{"compound": "intermetallic TaRhCu", "space_group": "No. 40", "method": "r2SCAN", "average QTAIM atomic volume of Ta [Å³]": 13.4, "average QTAIM atomic volume of Rh [Å³]": 17.4, "average QTAIM atomic volume of Cu [Å³]": 12.8}